Computed values

Ag₂BeGeS₄ [I4̄]
functional: r2SCAN
crystallographic density Dx: 4.47 g/cm^3
energy above the convex hull of competing phases: -2 meV per atom
cohesive energy per atom: 3.69 eV/atom

kanonaite (MnAlSiO₅)
functional: r2SCAN+U
crystallographic density Dx: 3.43 g/cm^3
energy above the convex hull of competing phases: -10 meV per atom